compound & case & method & remark & result \\
\hline
amorphous In-Ga-O with In:Ga = 1:2 & In atom (with a share of the trapped electrons; neighbours O at 2.11, 2.13, 2.15, 2.56 and 2.64 Å; nearest metal Ga at 2.71 Å; 1.66 Å from the defect) at an O vacancy (charge 0; the missing O was bonded to 1 In and 2 Ga; nearest metals Ga at 1.6 Å, In at 1.7 Å, Ga at 1.9 Å, Ga at 3.0 Å and Ga at 3.4 Å) & HSE06 on r2SCAN geometries & such values missed their lab check, which had only other elements; a learned potential made the glass & ¹¹⁵In quadrupolar coupling constant C_Q 225 MHz; quadrupole asymmetry parameter η 0.79 \\
amorphous InGaZnO_x (In/Ga/Zn molar ratio 4/1/1) & In atom (bonded to 6 O at 2.06 to 2.36 Å), defect-free, quenched sample 6 & r2SCAN meta-GGA & such values missed their lab check, which had only other elements; a learned potential made the glass & ¹¹⁵In quadrupolar coupling constant C_Q 95 MHz; quadrupole asymmetry parameter η 0.47 \\
amorphous In-Ga oxide (In:Ga = 1:5) & In atom (neighbours O at 2.06, 2.08, 2.18, 2.18 and 2.23 Å; nearest metal Ga at 3.12 Å; 1.93 Å from the defect) at an O vacancy (charge +2; the missing O was bonded to 1 In and 2 Ga; nearest metals In at 1.9 Å, Ga at 2.0 Å, Ga at 2.6 Å, Ga at 2.7 Å and In at 3.3 Å) & r2SCAN meta-GGA & such values missed their lab check, which had only other elements; a learned potential made the glass; includes a lasting rearrangement of the glass; the sign means little, as η is near 1 & ¹¹⁵In quadrupolar coupling constant C_Q 213 MHz; quadrupole asymmetry parameter η 0.94 \\
amorphous In-Zn-O with In:Zn = 1:1 & In atom (bonded to 5 O; 2.59 Å from the defect) at interstitial H (charge -1; as a hydroxyl; nearest metals Zn at 2.5 Å, In at 2.6 Å, In at 2.8 Å, Zn at 2.8 Å and In at 3.5 Å) & LAK on r2SCAN geometries & such values missed their lab check, which had only other elements; a learned potential made the glass; it may ionize in a larger cell; metals trap two of the electrons, and in HSE06 such forms are almost never as stable as charge +1; includes a lasting rearrangement of the glass; the sign means little, as η is near 1 & ¹¹⁵In quadrupolar coupling constant C_Q 200 MHz \\
amorphous InGaZnO_x (In/Ga/Zn molar ratio 3/1/1) & In atom (neighbours O at 2.10, 2.11, 2.14 and 2.20 Å; H at 1.83 Å; nearest metal In at 3.18 Å; 1.83 Å from the defect) at an O vacancy holding one H (charge +1; as H on metal; the missing O was bonded to 3 In and 1 Zn; nearest metals In at 2.1 Å, In at 2.2 Å, Zn at 2.2 Å, In at 2.4 Å and Ga at 2.9 Å) & HSE06 on r2SCAN geometries & such values missed their lab check, which had only other elements; a learned potential made the glass; the sign means little, as η is near 1 & ¹¹⁵In quadrupolar coupling constant C_Q 203 MHz; quadrupole asymmetry parameter η 0.96 \\
amorphous InGaZnO_x (In/Ga/Zn molar ratio 1/4/1) & In atom (bonded to 6 O; 2.69 Å from the defect) at interstitial H (charge +1; as a hydroxyl; nearest metals Ga at 2.4 Å, In at 2.7 Å, Ga at 3.0 Å, Zn at 3.1 Å and Ga at 3.4 Å) & HSE06 on r2SCAN geometries & such values missed their lab check, which had only other elements; a learned potential made the glass; the sign means little, as η is near 1 & ¹¹⁵In quadrupolar coupling constant C_Q -137 MHz \\
amorphous In-Zn oxide (In:Zn = 5:1) & In atom (bonded to 6 O; 3.95 Å from the defect) at an O vacancy (charge 0; the missing O was bonded to 3 In; nearest metals In at 1.6 Å, In at 1.9 Å, In at 2.1 Å, In at 3.6 Å and In at 3.6 Å) & r2SCAN meta-GGA & such values missed their lab check, which had only other elements; a learned potential made the glass & ¹¹⁵In quadrupolar coupling constant C_Q -80 MHz; quadrupole asymmetry parameter η 0.56 \\
amorphous InGaZnO_x (In/Ga/Zn molar ratio 5/1/3) & In atom (bonded to 6 O at 2.11 to 2.51 Å), defect-free, quenched sample 6 & r2SCAN meta-GGA & such values missed their lab check, which had only other elements; a learned potential made the glass; the sign means little, as η is near 1 & ¹¹⁵In quadrupolar coupling constant C_Q -198 MHz; quadrupole asymmetry parameter η 0.99 \\